First-principles data

Task: estimate the HSE06 hybrid DFT result for missing O atom near the interface of an Al2O3 film on Al0.25Ga0.75N(0001) (Ga-face (0001) Al0.25Ga0.75N/amorphous Al2O3 interface 1, 0.8 Å on the a-Al2O3 side, bonded to 2 Al + 1 Ga) (remark: one site in one model; a metastable level; a nearby site is lower; a lower state of another sort isn't counted; a lower structure may be missing; this method missed its lab check).
Answer: vertical charge transition level above the Al0.25Ga0.75N VBM (charge +2 → +1) 3.76 eV, Franck-Condon shift in the final state of the +2 → +1 charge transition 1.34 eV, vertical charge transition level above the Al0.25Ga0.75N VBM (charge +1 → +2) 0.96 eV, Franck-Condon shift in the final state of the +1 → +2 charge transition 1.46 eV and mass-weighted atomic displacement on charge capture or emission, ΔQ (+2/+1) 4.4 amu^½ Å

Q: What does HSE06 hybrid DFT give for an N vacancy near the interface of Si3N4 on the polar faces of Al0.25Ga0.75N (4.0 Å into the amorphous Si3N4 from interface 2, the N face, (000-1), of Al0.25Ga0.75N against Si3N4, at a site bonded to 3 Si) (remark: one site in one model; a metastable level; this method missed its lab check)?
A: The vertical charge transition level above the Al0.25Ga0.75N VBM (charge +2 → +1) is 2.99 eV, the Franck-Condon shift in the final state of the +2 → +1 charge transition is 1.54 eV, the vertical charge transition level above the Al0.25Ga0.75N VBM (charge +1 → +2) is 0.33 eV, the Franck-Condon shift in the final state of the +1 → +2 charge transition is 1.13 eV and the mass-weighted atomic displacement on charge capture or emission, ΔQ (+2/+1) is 3.3 amu^½ Å.

Task: estimate the HSE06 hybrid DFT result for H interstitial near SiO2 on both polar faces of Al0.25Ga0.75N (4.8 Å into the Al0.25Ga0.75N from interface 2, the N face, (000-1), of Al0.25Ga0.75N against SiO2, bonded to 1 N at charge +1, bonded to 2 Al + 1 Ga at charge -1) (remark: one site in one model; one charge is only metastable; this method missed its lab check; includes rebonding).
Answer: vertical charge transition level above the Al0.25Ga0.75N VBM (charge 0 → +1) 0.08 eV, Franck-Condon shift in the final state of the 0 → +1 charge transition 3.92 eV and mass-weighted atomic displacement on charge capture or emission, ΔQ (+1/0) 8.5 amu^½ Å